PET-MAD-S 1.6 (machine-learned potential) run on tantalum disulfide, 2D sheet, isotropic in-plane strain of +1.6% finished: strain energy per atom = 3.873 meV per atom, avg. in-plane σ2D (tension > 0) = 1.191 N/m
PET-OMat-S (machine-learned potential) run on W2AlN [P63/mmc], -2% biaxial strain in the (11-20) plane finished: strain energy per atom = 13.14 meV per atom, ⟨σ∥⟩ (tension positive) = -8.156 GPa